Calculated properties

DFT (r2SCAN) predicts that diffusion of the Ru vacancy along the Σ5 (210)[001] symmetric tilt grain boundary in CsCl-type RuAl (remark: not checked against measurements) has a migration barrier (along [001]) of 1.43 eV, a migration barrier (along [1-20]) of 2.30 eV, a migration barrier in the easiest direction minus the bulk's of -0.67 eV and a migration barrier in the easiest direction minus the bulk's, plus the segregation energy of -1.15 eV.
DFT (r2SCAN) gives Ca_i diffusion in quartz (SiO2) [P3221, No. 154] (path: the lowest for long-range travel along one line, charge +2) (remark: not checked against measurements) a migration barrier of 0.17 eV, a migration volume (positive if pressure raises the barrier) of 2.5 Å³, a slope of the migration barrier with tensile biaxial strain in the (001) plane of -27 meV/%, a slope of the migration barrier with tensile strain under uniaxial stress along [100] (minimum over orientations) of -58 meV/% and a slope of the migration barrier with tensile strain under uniaxial stress along [100] (maximum over orientations) of 14 meV/%.
DFT (PBEsol) gives Zr_i diffusion in CuAu-I ordered InGaAs2 [P-4m2, No. 115] (an ordered alloy, path: the lowest for long-range travel within one plane, charge +2) (remark: not checked against measurements) a migration barrier of 0.93 eV, a migration volume (positive if pressure raises the barrier) of -11.6 Å³, a slope of the migration barrier with tensile biaxial strain in the (001) plane of 62 meV/%, a slope of the migration barrier with tensile strain under uniaxial stress along [100] of the tetragonal cell (minimum over orientations) of 27 meV/% and a slope of the migration barrier with tensile strain under uniaxial stress along [100] of the tetragonal cell (maximum over orientations) of 30 meV/%.
DFT (r2SCAN) predicts that diffusion of the pair of substitutional O and a vacancy on N sites in bulk rock-salt TiN (remark: not checked against measurements) has a migration barrier of 3.41 eV.
DFT (PBEsol) predicts that diffusion of the interstitial O along the Σ3 (112)[1-10] symmetric tilt grain boundary in CsCl-type NiAl (remark: not checked against measurements) has a migration barrier (along [1-10]) of 0.67 eV, a migration barrier (along [11-1]) of 1.02 eV, a migration barrier in the easiest direction minus the bulk's of 0.51 eV and a migration barrier in the easiest direction minus the bulk's, plus the segregation energy of -0.44 eV.
hybrid DFT (HSE06) predicts that Au_i diffusion in Si-I (path: the lowest for long-range travel, charge +1) has a migration barrier of 0.11 eV.
RPBE gives Si migration by the vacancy mechanism in hcp Ru [P63/mmc] (path: the lowest for long-range travel, on Ru's site, paired with a vacancy of Ru) a migration barrier of 1.62 eV.
DFT (PBEsol) gives Na_i diffusion in anatase (TiO2) (path: the lowest for long-range travel, charge +1) (remark: not checked against measurements) a migration barrier of 0.53 eV, a migration volume (positive if pressure raises the barrier) of 3.3 Å³, a slope of the migration barrier with tensile biaxial strain in the (001) plane of 48 meV/%, a slope of the migration barrier with tensile strain under uniaxial stress along [100] (minimum over orientations) of -74 meV/% and a slope of the migration barrier with tensile strain under uniaxial stress along [100] (maximum over orientations) of 114 meV/%.
DFT (r2SCAN) gives the Si vacancy on Sc/Si-terminated CrB-type ScSi(001) (ideal cut) (remark: this method missed its lab check on pure metals' adatoms; may include the magnetism of the slab's underside; uses lower magnetic states in which it wasn't relaxed) a migration barrier (along [100]) of 1.47 eV, an activation energy of diffusion, formation plus migration (along [100], stoichiometric crystal at 300 °C) of 2.23 eV, a migration barrier (across [100]) of 2.16 eV and an activation energy of diffusion, formation plus migration (across [100], stoichiometric crystal at 300 °C) of 2.93 eV.
RPBE on r2SCAN geometries predicts that vacancy-mediated Mn diffusion in Mo2N [I41/amd, No. 141] (occupying the Mo lattice site, associated with a missing Mo atom) (remark: not checked against measurements; the host's order may not be its lowest; the perfect host can distort, which makes this less sure; the ideal crystal is unstable in this method; a lower path may be missing; activation energies built on it missed their lab check) has a migration barrier (along [100]) of 2.36 eV, a upper bound on the migration barrier (in all three dimensions) of 2.49 eV and a top of the highest hop in which the guest moves (above the lowest guest-vacancy pair) of 0.59 eV.
DFT (PBEsol) gives Ta migration by the interstitial mechanism in zinc-blende SiGe [F-43m] (an ordered alloy, path: the lowest for long-range travel, charge 0) (remark: a change of spin could lower the barrier; not checked against measurements) a migration barrier of 2.19 eV, a migration volume (positive if pressure raises the barrier) of 17.5 Å³, a slope of the migration barrier with tensile biaxial strain in the (001) plane of -110 meV/%, a slope of the migration barrier with tensile strain under uniaxial stress along [110] (minimum over orientations) of -68 meV/% and a slope of the migration barrier with tensile strain under uniaxial stress along [110] (maximum over orientations) of -37 meV/%.
DFT (PBEsol) predicts that diffusion of the Sc vacancy along the coincidence interface of Al3Sc(111) with Ti(0001) (1:4 surface cells in registry, relative rotation 0°, titanium strained by -1.6% and -1.6%) (remark: the same calculation in r2SCAN missed its lab check; an idealized interface) has a migration barrier (along [10-1]) of 2.21 eV, a migration barrier (along [-12-1]) of 2.21 eV, a migration barrier in the easiest direction minus the bulk's of -1.31 eV and a migration barrier in the easiest direction minus the bulk's, plus the segregation energy of -1.34 eV.